r2SCAN run on Sc-substituted polar orthorhombic HfO2 with Sc on 12.5% of cation sites and 3.12% of the O sites vacant to compensate it, (001) film, biaxial strain ε = 0%, one Hf28Sc4O62 quasirandom cell, lowest-lying unconstrained +P to −P path found, 32 f.u. (remark: not checked against measurements; the path passes a structure below both polar states) finished: ferroelectric switching barrier = 18.6 meV per formula unit